DFT results

Q: What does DFT (r2SCAN) give for ZrMn₂Pd₈ (C2/m)?
A: The theoretical band gap is 0.0 eV.

Q: What does hybrid DFT (HSE06) give for NiSbTe (Pmn2₁)?
A: The theoretical band gap is 0.0 eV.

Q: What does hybrid DFT (HSE06) give for C₉H₁₀N₂O₅ (P-1)?
A: The theoretical band gap is 4.6 eV.

Task: estimate the r2SCAN+rVV10 result for Cs₂KCmI₆ (Fm-3m).
Answer: theoretical band gap 3.0 eV

Task: estimate the hybrid DFT (HSE06) result for C₁₂H₁₆Br₂CuN₂O₃ (P-1).
Answer: theoretical band gap 3.5 eV

Q: What does r2SCAN+rVV10 give for PtRh₅Te₁₂ (C2/m)?
A: The theoretical band gap is 0.0 eV.

Task: estimate the DFT (r2SCAN) result for Ca₃Pd₃Cu (Cmcm).
Answer: theoretical band gap 0.0 eV

Task: estimate the hybrid DFT (HSE06) result for AgCdRhF₆ (P4₂nm).
Answer: theoretical band gap 3.3 eV